Calculated properties

compound; symmetry; method; enthalpy of mixing ΔH_mix from the R3m end members CsScS2 and CsLaS2 [meV/atom]
Cs3LaSc2S6; Cm; vdW-DF3-opt1; 19.07